Computed values

With r²SCAN+U, we obtain for Mn2ZnCuBa2F14 (space group C2/c, monoclinic) a site-resolved magnetic moment (Cu) of -0.76 μ_B and a site-resolved magnetic moment (Mn) of 3.26 μ_B.

Calculations on V2Se3 (space group P-1) with r2SCAN yield a mean net atomic charge of V from Bader analysis of 1.37 e and a mean net atomic charge of Se from Bader analysis of -0.91 e.